DFT results

When SnGeSe₂Te₂ [P1] is calculated with GGA-PBEsol (remark: doubtful: the cell and its end members may not have kept one structure), the energy of mixing from GeSeTe and SnSeTe in the C2 structure is 8.566 meV/atom.